DFT results

Calculations on W in place of Ti at the coincidence-lattice heterointerface of C54 TiSi2(001) and a graphene bilayer (substituting on the most open Ti site, one solute atom per 0.59 nm², matched at 1:4 surface cells, rotated by 0.1°, graphene strained by -2.8% and -3.4%, with a the shortest axis and c the longest) with r²SCAN+rVV10 (remark: not checked against measurements; an idealized interface, with no sites tried inside the graphene) yield an energy of the segregated solute minus that of the solute on a substitutional site in bulk TiSi2 of 0.69 eV. Calculations on Ta replacing Si at the (131) twin boundary in C54-phase TiSi2 (in place of one silicon atom 2.7 Å off the boundary plane, one impurity atom per 0.73 nm², indexed with a < b < c) with r2SCAN meta-GGA (remark: not checked against measurements) yield an energy of the segregated solute minus that of the solute on a substitutional site in bulk TiSi2 of -0.30 eV. Calculations on Cl substituting for Si at the metastable form of the coincidence interface of C54 TiSi2(001) with N-terminated TiN(111) (solute coverage of one atom per 1.38 nm², surface unit cells matched 7:19, relative rotation 4.2°, -3.1% and -3.6% strain on TiN, a < b < c setting) with GGA-PBEsol (remark: not checked against measurements; an idealized interface, with no sites tried inside the TiN; the clean interface may be only metastable) yield an E_seg at the most stable segregation site, relative to a substitutional site in bulk TiSi2 (negative if bound) of -1.29 eV. With r2SCAN meta-GGA, we obtain for Ru substituting for Ti at the coincidence interface of C54 TiSi2(001) with Ru(0001) (one solute atom per 0.79 nm², matched at 1:3 surface cells, rotated by 29.9°, Ru strained by 2% and 1.4%, with a the shortest axis and c the longest) (remark: not checked against measurements; an idealized interface, with no sites tried inside the Ru) an E_seg at the most stable segregation site, relative to a substitutional site in bulk TiSi2 (negative if bound) of -0.38 eV.